Computed values

## (2×1) Si0.5Ge0.5(100) with one hydrogen atom chemisorbed on each atom of the surface dimers, etch step (*Ge)(*GeH)(*Si)SiF + HF(g) + H2O(g) → (*Ge)(*GeH)SiF2 + *SiH + H2O(g) (HF breaking the Si-Si back bond, with H2O as the proton's relay), attack on the 2.36 Å bond of Si, initial distances to F, Si, Ge and Ge of 1.61, 2.36, 2.40 and 2.46 Å respectively, 1.22 nm² slab cell
transition-state theory on RPBE//r2SCAN+rVV10 results
remark: r2SCAN+rVV10 missed its lab check on barriers; one random arrangement of the alloy
log10 of the forward rate constant (s⁻¹) at 25 °C, starting from the adsorbed reactant: -13.1
log10 of the forward rate constant (s⁻¹) at 250 °C, starting from the adsorbed reactant: -2.8

## hydroxylated hexagonal La2O3(0001) (10.0 OH nm⁻²), reaction O-H* + ZrCp(NMe2)3 → O-Zr(C5H5)(NMe2)2* + HNMe2 (first ligand exchange), in-plane supercell area 1.20 nm²
transition-state theory on HSE06-D3(BJ)//r2SCAN+rVV10 results
remark: r2SCAN+rVV10 missed its lab check on barriers
base-10 logarithm of the rate constant (s⁻¹) at 100 °C, with the adsorbed state as the initial state: 9.7
base-10 logarithm of the rate constant (s⁻¹) at 200 °C, with the adsorbed state as the initial state: 10.3
base-10 logarithm of the rate constant (s⁻¹) at 300 °C, with the adsorbed state as the initial state: 10.6
base-10 logarithm of the rate constant (s⁻¹) at 400 °C, with the adsorbed state as the initial state: 10.9

## otherwise H-terminated GaN(0001) slab with its in-plane lattice constants strained by −3.0%, reaction NH2* + H* → NH3(g) (recombinative desorption) at two neighbouring top atoms (Ga-NH2 and Ga-H), H coverage of 3/4 monolayer, surface supercell of 0.99 nm²
transition-state theory on r2SCAN+rVV10 results
remark: this method missed its lab check on barriers; the products lie above the transition state; the surface rearranged as it relaxed
log10 k (k in s⁻¹) at 700 °C: 5.0
log10 k (k in s⁻¹) at 900 °C: 6.5
log10 k (k in s⁻¹) at 1100 °C: 7.6

## Si(111), with one H on each top Si atom, etch step (*Si)3SiH + H2O(g) + H2O(g) → (*Si)2SiH(OH) + *SiH + H2O(g) (H2O breaking the Si-Si back bond, with a second H2O as the proton's relay), 1.15 nm² cell
transition-state theory on HSE06-D3(BJ)//r2SCAN+rVV10 results
remark: r2SCAN+rVV10 missed its lab check on barriers
base-10 logarithm of the forward rate constant in s⁻¹ at 25 °C, with the adsorbed state as the initial state: -28.2
base-10 logarithm of the forward rate constant in s⁻¹ at 250 °C, with the adsorbed state as the initial state: -12.0
base-10 logarithm of the forward rate constant in s⁻¹ at 600 °C, with the adsorbed state as the initial state: -3.5

## otherwise clean Si(001)-2×1, with one P atom just under the site, reaction SiH2Cl* → SiHCl* + H* (decomposition of an adsorbed fragment; the group's H moves to a surface Si atom that is three or more bonds from its site, and its Si atom bonds to a surface Si atom that is two bonds from its site) at the two atoms of one dimer (Si-SiH2Cl and Si-Cl), 2.36 nm² cell
transition-state theory on RPBE//r2SCAN+rVV10 results
remark: r2SCAN+rVV10 missed its lab check on barriers; a bare dimer is flat rather than buckled in some state; a spin crossing wasn't calculated; its electronic state is in doubt
log10 k (k in s⁻¹) at 400 °C: 6.0
log10 k (k in s⁻¹) at 600 °C: 7.6
log10 k (k in s⁻¹) at 800 °C: 8.6
log10 k (k in s⁻¹) at 1000 °C: 9.3

## F-covered Pt(111) (0.9 F atoms per nm² on the terrace), etch step *PtF + *F → PtF2(g) (the Pt is an adatom, and takes F from the terrace), 1.07 nm² slab cell
transition-state theory on rev-vdW-DF2//r2SCAN+rVV10 results
remark: not checked against measurements; its electronic state is in doubt; the products lie above the transition state
log10 k for crossing the barrier at 25 °C (k in s⁻¹): 8.4
log10 k for crossing the barrier at 250 °C (k in s⁻¹): 10.0
log10 k for crossing the barrier at 600 °C (k in s⁻¹): 10.9

## α-cristobalite SiO2(101) with single silanols (one OH per surface Si) at 4.9 per nm², reaction O-Hf(OMe)3* → O-HfH(OMe)2* + H2C=O (β-hydride elimination; following O-H* + Hf(OMe)4 → O-Hf(OMe)3* + MeOH; the grafted Hf is bonded to one O and one OH of the surface), in-plane supercell area 1.63 nm²
transition-state theory on r2SCAN+rVV10 results
remark: not checked against measurements; the products lie above the transition state; the saddle may be that of another motion
log10 k (k in s⁻¹) at 100 °C: -18.7
log10 k (k in s⁻¹) at 200 °C: -12.0
log10 k (k in s⁻¹) at 300 °C: -7.7
log10 k (k in s⁻¹) at 400 °C: -4.6

## otherwise H-saturated Ge(001)(2×1), reaction Cl* + H* → HCl(g) (recombinative desorption) with one atom from each of two neighbouring top atoms that aren't dimerised (GeH-Cl and GeH-H), in-plane supercell area 2.56 nm²
transition-state theory on RPBE//r2SCAN+rVV10 results
remark: r2SCAN+rVV10 missed its lab check on barriers; a lower path may exist
log10 k (k in s⁻¹) at 300 °C: -0.8
log10 k (k in s⁻¹) at 400 °C: 1.3
log10 k (k in s⁻¹) at 500 °C: 2.8

## (0001) face of ruthenium with 0.25 monolayer of atomic oxygen in a (2×2) superstructure on threefold hcp sites, reaction Hf(NMe2)4 → Hf(NMe2)3* + NMe2* (dissociative adsorption), in-plane supercell area 1.01 nm²
transition-state theory on r2SCAN+rVV10 results
remark: this method missed its lab check on barriers; crowded by its periodic images
base-10 logarithm of the rate constant (s⁻¹) at 100 °C, with the adsorbed state as the initial state: 10.4
base-10 logarithm of the rate constant (s⁻¹) at 200 °C, with the adsorbed state as the initial state: 11.0
base-10 logarithm of the rate constant (s⁻¹) at 300 °C, with the adsorbed state as the initial state: 11.3
base-10 logarithm of the rate constant (s⁻¹) at 400 °C, with the adsorbed state as the initial state: 11.6

## I-covered Mo(110) (0.9 I atoms per nm² on the terrace), etch step *MoI2 + *I → MoI3(g) (the Mo is an adatom, and takes I from the terrace), 1.12 nm² slab cell
transition-state theory on r2SCAN+rVV10 results
remark: not checked against measurements; the products lie above the transition state
log10 k for crossing the barrier at 25 °C (k in s⁻¹): 6.2
log10 k for crossing the barrier at 250 °C (k in s⁻¹): 8.8
log10 k for crossing the barrier at 600 °C (k in s⁻¹): 10.2

## hydroxylated (-111) surface of monoclinic ZrO2, bearing 4.5 bridging OH groups per square nanometre, reaction O-H* + (O)2Zr(NMe2)2* → (O)3Zr(NMe2)* + HNMe2 (later ligand exchange; following O-H* + Zr(NMe2)4 → O-Zr(NMe2)3* + HNMe2 and then O-H* + O-Zr(NMe2)3* → (O)2Zr(NMe2)2* + HNMe2; the grafted Zr is bonded to four O of the surface), in-plane supercell area 1.33 nm²
transition-state theory on RPBE//r2SCAN+rVV10 results
remark: r2SCAN+rVV10 missed its lab check on barriers; may be largely strain; the products lie above the transition state
base-10 logarithm of the rate constant (s⁻¹) at 100 °C, with an intermediate as the initial state: 3.3
base-10 logarithm of the rate constant (s⁻¹) at 200 °C, with an intermediate as the initial state: 5.2
base-10 logarithm of the rate constant (s⁻¹) at 300 °C, with an intermediate as the initial state: 6.5
base-10 logarithm of the rate constant (s⁻¹) at 400 °C, with an intermediate as the initial state: 7.4

## pristine amorphous HfO2 surface, etch step SOCl2(g) → Cl (on 1 Hf) + SOCl (on 1 Hf and 1 O) (SOCl2 breaking its S-Cl bond), 1.19 nm² slab cell
transition-state theory on HSE06-D3(BJ)//r2SCAN+rVV10 results
remark: not checked against measurements; one patch of a glass that a learned potential made
base-10 logarithm of the forward rate constant in s⁻¹ at 25 °C, with the adsorbed state as the initial state: 5.5
base-10 logarithm of the forward rate constant in s⁻¹ at 250 °C, with the adsorbed state as the initial state: 8.3
base-10 logarithm of the forward rate constant in s⁻¹ at 600 °C, with the adsorbed state as the initial state: 9.8

## hydroxylated MgO(111) with a bridging OH surface density of 13.1 per nm², reaction O-H* + Hf(NMe2)4 → O-Hf(NMe2)3* + HNMe2 (first ligand exchange), in-plane supercell area 0.91 nm²
transition-state theory on ωB97M-V//r2SCAN+rVV10 results
remark: r2SCAN+rVV10 missed its lab check on barriers; crowded by its periodic images
base-10 logarithm of the rate constant (s⁻¹) at 100 °C, with the adsorbed state as the initial state: 7.8
base-10 logarithm of the rate constant (s⁻¹) at 200 °C, with the adsorbed state as the initial state: 8.7
base-10 logarithm of the rate constant (s⁻¹) at 300 °C, with the adsorbed state as the initial state: 9.3
base-10 logarithm of the rate constant (s⁻¹) at 400 °C, with the adsorbed state as the initial state: 9.7

## β-Si3N4(0001) substrate with reactive-site densities of 6.0 NH2/nm² and 6.0 NH/nm², reaction N-Hf(C5H5)(NMe2)2* + NH3 → N-Hf(C5H5)(NH2)(NMe2)* + HNMe2 (co-reactant's ligand exchange; following N-H* + HfCp(NMe2)3 → N-Hf(C5H5)(NMe2)2* + HNMe2; the grafted Hf is bonded to one NH of the surface), in-plane supercell area 1.50 nm²
transition-state theory on ωB97M-V//r2SCAN+rVV10 results
remark: r2SCAN+rVV10 missed its lab check on barriers
base-10 logarithm of the rate constant (s⁻¹) at 300 °C, with the adsorbed state as the initial state: 5.2
base-10 logarithm of the rate constant (s⁻¹) at 400 °C, with the adsorbed state as the initial state: 6.1

## otherwise H-terminated 4H-SiC(11-20), reaction NH2* → NH* + H* (decomposition of an adsorbed fragment; the group's H moves to a surface C atom that is bonded to its site) at two bonded surface atoms (Si-NH2 and bare C), in-plane supercell area 1.07 nm²
transition-state theory on RPBE//r2SCAN+rVV10 results
remark: r2SCAN+rVV10 missed its lab check on barriers
log10 k (k in s⁻¹) at 1100 °C: 5.5
log10 k (k in s⁻¹) at 1350 °C: 6.7
log10 k (k in s⁻¹) at 1600 °C: 7.5